With MACE-MPA-0 (machine-learned potential), we obtain for trigonal Nb3VC2 (P3m1, no. 156) (remark: doubtful: the cell is unstable against strain in DFT) a K0 of 240 GPa. With r2SCAN+D3(BJ), we obtain for rhombohedral Al2O3 (alumina) (R-3, no. 148) a K0 of 215 GPa. Measurements on Al2O3 (phase not stated) find a bulk modulus of 252.1 GPa (adiabatic, ultrasonic). With MACE-MPA-0+D3(BJ) (machine-learned potential), we obtain for trigonal Sn4SiSe10 (P-3m1, no. 164) a K0 of 29 GPa. With DFT-PBEsol, we obtain for SrPbTi2O6 (P4/mmm) (on the lattice of SrCaTi2O6) a K0 of 215 GPa. With MACE-MPA-0 (machine-learned potential), we obtain for cubic Cs2MoCdF6 (Fm-3m, no. 225) a K0 of 17 GPa. With DFT-PBE, we obtain for cubic Ru2GeSi (Fm-3m, no. 225) a K0 of 232 GPa. With PET-OMAD-S+D3(BJ) (machine-learned potential), we obtain for monoclinic ZrSnS4 (P2/m, no. 10) a K0 of 43 GPa. Calculations on Mn4SiGe3 (R3) with PET-OMat-S (machine-learned potential) yield a K0 of 111 GPa. With MACE-MPA-0 (machine-learned potential), we obtain for tetragonal Co2FeIn (P4/mmm, no. 123) a K0 of 146 GPa. Calculations on tetragonal Mn2FePd9 (P4/mmm, no. 123) with SevenNet-0 (machine-learned potential) yield a K0 of 106 GPa. With PET-OMat-S (machine-learned potential), we obtain for monoclinic Na2CoSnO4 (C2/m, no. 12) a K0 of 98 GPa. Calculations on rhombohedral HfTi3C3N (R3m, no. 160) with GFN1-xTB (tight binding) yield a K0 of 231 GPa.